Int2 of Al-P bond oxidation by H2O2(aq) in AlCl2(H2O)-PH2, a cluster model of AlP, 3 further explicit waters, etchant at 1 mol/L, multistep oxidation; at this point: with the bond whole and a new group other than water on the metal | ωB97M-V/SMD//B3LYP-D4 | bond order (Wiberg) of the Al–P linkage to the departing fragment: 0.45 | IAO-derived charge of the aluminum center: 1.08 e | IAO charge on the leaving P: 0.23 e